First-principles data

When Ge$_\text{P}$ in Cd$_{2}$RbCsP$_{2}$ (space group P-3m1) (substituted fraction x = 1/8) is calculated with MS1 (remark: doubtful: the moment doesn't fit the electron count, so bands are partly filled on this k-mesh), the cell spin magnetic moment is 0.558 Bohr magnetons and the maximum atom-resolved spin moment is 0.111 Bohr magnetons.
We ran mBJ on As$_\text{S}$ in YbCsS$_{2}$ (space group R-3m) (substituted fraction x = 1/14) (remark: 4f moments left out) and found that its cell spin magnetic moment is 1 Bohr magnetons and its maximum atom-resolved spin moment is 0.373 Bohr magnetons.
We ran r2SCAN meta-GGA on V$_\text{Br}^{0}$ in KRbBrI (space group P4/mmm) (simulation box of 32 atoms) and found that its cell spin magnetic moment is 1 Bohr magnetons and its maximum atom-resolved spin moment is 0.009 Bohr magnetons.
When a neutral F vacancy (site 3 of 3) in FrY2F7 (space group Cmmm) (30-atom cell) is calculated with r2SCAN meta-GGA, the cell spin magnetic moment is 1 Bohr magnetons and the maximum atom-resolved spin moment is 0.068 Bohr magnetons.
We ran DFT (PBEsol) on Mn$_\text{Ti}$ in RhTi$_{2}$ (space group I4/mmm) (substituted fraction x = 1/18) (remark: doubtful) and found that its cell spin magnetic moment is 1.84 Bohr magnetons.
We ran DFT (PBEsol) on F$_\text{O}$ (site 4 of 4) in Ta$_{2}$LuYO$_{8}$ (space group C2) (6.25% F-doped) and found that its cell spin magnetic moment is 1 Bohr magnetons and its maximum atom-resolved spin moment is 0.403 Bohr magnetons.
We ran DFT (PBEsol) on V$_\text{K}^{0}$ in YKO$_{2}$ (space group P6$_{3}$/mmc) (simulation box of 32 atoms) and found that its cell spin magnetic moment is 1 Bohr magnetons and its maximum atom-resolved spin moment is 0.079 Bohr magnetons.
We ran OFR2 on a neutral H interstitial in Ba3Hf2MnO9 (space group P-3m1) (30-atom cell) and found that its cell spin magnetic moment is 7 Bohr magnetons and its maximum atom-resolved spin moment is 3.531 Bohr magnetons.